First-principles data

| compound | space group | case | method | remark | result |
|---|---|---|---|---|---|
| WNb2Ge2Si4 | C2/m | - | PET-MAD-S 1.6 (machine-learned potential) | - | compression modulus 160 GPa |
| Mg2ScCrO6 | C2/m | - | SevenNet-0 (machine-learned potential) | - | polycrystalline shear modulus in the Voigt-Reuss-Hill approximation 62.05 GPa; isotropic Young's modulus in the Voigt–Reuss–Hill (VRH) scheme 163.6 GPa; VRH Poisson's ratio 0.318; polycrystalline longitudinal elastic wave velocity v_l 7.884 km s⁻¹; transverse wave speed c_T in a polycrystalline solid 4.073 km s⁻¹; Debye characteristic temperature from elastic data 615.6 K |
| MgAl2Se4 | R-3m | - | DD-RSH-CAM | - | calculated E_g (direct) 2.560 eV |
| Cu3Mo13 | Amm2 | +1.5% shear strain between [100] and [001] | HSE06 hybrid DFT | - | calculated energy band gap 0.00 eV |
| C2H4FNO | P-1 | - | DFT-LDA | doubtful: it includes the strain energy of another functional's geometry | heat of formation -0.79 eV atom⁻¹ |
| FrCs2Ag3Sb2 | R-3m | - | r2SCAN meta-GGA | - | volume 38.1 Å³ per atom |
| MgAg2ZrSe4 | I-4 | +3.6% biaxial strain in the (001) plane, other dimensions held | rMS-RPBEl | doubtful | m_e* 0.70 mₑ |
| RhGe2 | Fm-3m | - | rSCAN | - | heat of formation -0.27 eV atom⁻¹ |
| Ta2Ru | C2/m | +1.2% uniaxial strain along [100] | HSE06 hybrid DFT | - | calculated energy band gap 0.00 eV |
| ordered Hf0.75Zr0.25Fe | P4/mmm | +3.38% shear strain between [110] and [001] | r2SCAN meta-GGA | - | near-Fermi-level density of states (DOS, window half-width ≈ 0.2 eV) 0.260 states/eV per atom; strain energy E_s 4.317 meV/atom; shear stress τ 2.663 GPa |
| HgMoF6 | R-3 | - | HSE06 hybrid DFT | - | calculated energy band gap 0.98 eV |
| Sn5STe4 | Imm2 | at 4 GPa | DFT (PBEsol) | - | d_max from S to its first coordination shell 2.818 Å; relative change in volume ΔV/V_0 -7.718 % |
| Zr3Ti3CoSeS | P-6 | - | HISS+SOC | - | near-Fermi-level density of states (DOS, window half-width ≈ 0.2 eV) 0.372 states/eV per atom |
| TiMo2TaSi4 | Pmm2 | - | r2SCAN meta-GGA | - | volume 14.9 Å³ per atom |
| RhTeBr | P3m1 | - | r2SCAN+rVV10 | - | unit cell dimension a 3.740 Å; c-axis length 6.242 Å; theoretical density 6.816 g cm⁻³; mean NN distance 2.604 Å |
| Sr4Ag3Ga | Pmm2 | - | DFT-LDA | - | volume 28.7 Å³ per atom |